| crystal | symmetry | case | functional | remark | result |
|---|---|---|---|---|---|
| Al2BP3 | - | (100)-oriented slab, about 7 Å thick (on the ordered crystal's own axes), with As for the outermost P | TASK | - | conduction band minimum below the vacuum level 4.3 eV |
| CsTl3Cd2Ti2O8 | P-4, tetragonal | - | MACE-MPA-0 (machine-learned potential) | - | largest normal-mode wavenumber at the simulation cell's Brillouin-zone center 704.3 1/cm |
| K2AuCoO4 | Amm2 | (010) surface, 6.6 Å film | HISS | - | net magnetization 0.2 Bohr magnetons per atom |
| HfGaAlTl | F222, orthorhombic | - | SevenNet-0 (machine-learned potential) | - | HfGaAl2–HfGaTl2 mixing energy (I4/mmm endmembers as reference) 68.29 meV atom⁻¹ |
| Ge4SeTe3 | P2/c, monoclinic | (110) facet, 10.4 Å film | r2SCAN meta-GGA | doubtful: the cells may differ in a second way, such as a distortion that only some of them made, so their differences needn't come from the stated change | surface energy per unit area 0.2 J m-2 |
| Sr2MnTeO6 | I4/m, tetragonal | (100) facet, 5.6 Å film | r²SCAN+rVV10 | not the ground state | net magnetization 0.3 Bohr magnetons per atom |
| La2YMn4Sn4 | Immm | - | DFT (PBEsol) | not the ground state | V/N 22 Å³ per atom |
| Nb3Sb2Te5 | I-43m, cubic | Pb at the Sb position (Pb_Sb), 1 in 8 | r2SCAN meta-GGA | - | substitution energy E_sub 1.0 eV |
| NiAs-type SnCu | P63/mmc | Al substituting for Sn, 1 in 16 | MACE-MPA-0 (machine-learned potential) | - | substitution energy E_sub 0.1 eV |
| KLiZnO2 | C2/m | (110) surface, 9.4 Å film | HSE06 hybrid DFT | - | mean distance to the closest neighbouring atom 1.986 Å; slab thickness d between the centres of the outermost atoms 9.111 Å; minimum interatomic distance 1.736 Å |
| Sc6FeZn5 | Immm, orthorhombic | (001) facet, 20.6 Å film | HSE06 hybrid DFT | - | calculated bandgap 0.0 eV |
| Pd7Au6Sn3 | P4/mmm, tetragonal | neutral vacancy on the Sn sublattice (V_Sn) (next to 4 Au and 8 Pd), 32-atom cell, from the pure elements | PET-OMat-S (machine-learned potential) | - | defect formation enthalpy ΔH_f 2.0 eV |
| Rb3K2CuAsP | R3m, rhombohedral | - | PET-OMat-S (machine-learned potential) | - | modulus of rigidity (Hill average) 11.14 GPa; Hill-averaged Young's modulus 27.43 GPa; largest normal-mode wavenumber at the simulation cell's Brillouin-zone center 308.5 1/cm; Rb3K2CuP2–Rb3K2CuAs2 mixing energy (R-3m endmembers as reference) -0.106 meV atom⁻¹; Hill-averaged Poisson ratio 0.231; longitudinal wave velocity of the polycrystalline aggregate 3.169 km/s |
| MgAg2SiTe4 | I-42m | - | PET-MAD-S 1.6+D3(BJ) (machine-learned potential) | - | V/N 31 Å³ per atom |
| Cs3IrF6 | C2/m, monoclinic | neutral O interstitial defect (O_i), 30-atom cell | r²SCAN+D3(BJ)-ATM | doubtful: differences from other cells or methods may come from unequal k-meshes, smearings or other settings | maximum atom-resolved spin moment 0.744 μ_B |
| Hf4ZrN4 | I4/m, tetragonal | Na at the Hf position (Na_Hf), 1 in 16 | r2SCAN meta-GGA | - | substitution energy E_sub 2.1 eV |